First-principles data

PBE+D3 predicts that SiS$_{2}$ (P2$_{1}$/c) (remark: doubtful: it includes the strain energy of another functional's geometry) has a total energy with respect to the Ibam structure of 0.980 meV atom⁻¹.